OH/H-terminated Ge(100)-(2×1) (one of each per dimer, all OH on one side of the row), etch step (*Ge)2(*GeH)Ge(OH) + HF(g) → (*Ge)(*GeH)GeF(OH) + *GeH (HF breaking the Ge-Ge back bond), at the Ge initially bonded to O at 1.80 Å and to Ge at 2.44, 2.45 and 2.52 Å, breaking its 2.44 Å bond, 1.28 nm² cell / r2SCAN+rVV10 (remark: so low a frequency is only rough) / TS imag. freq. (lower limit) 174 cm^-1